[HSE06-D3(BJ)//r²SCAN+rVV10] otherwise H-covered Si(001)-2×1, reaction Cl* + H* → HCl(g) (recombinative desorption) with one atom from each of two neighbouring top atoms that aren't dimerised (GeH-Cl and GeH-H), 2.36 nm² cell (remark: r2SCAN+rVV10 missed its lab check on barriers; a higher saddle may lie on the way; a lower path may exist; the surface rearranged as it relaxed): ΔE‡ = 1.76 eV, reverse activation energy from the adsorbed products = 1.47 eV
[rev-vdW-DF2//r²SCAN+rVV10] amorphous SiO2 surface bearing 4.1 OH groups per nm², reaction MeSO3H → O3SMe* + H* (by O-H scission, opening one of the surface's Si-O bonds; MeSO3H = methanesulfonic acid), 1.45 nm² cell (remark: r2SCAN+rVV10 missed its lab check on barriers; a lower path may exist; one patch of a glass that a learned potential made; the slab has a lower form): activation barrier from the adsorbed state = 1.20 eV, energy of the transition state with respect to the separated reactants = 0.04 eV